- Rb-Au-Sn compound Rb2AuSn [I-42m, No. 121]: PBE average volume per atom 48.9 Å3/atom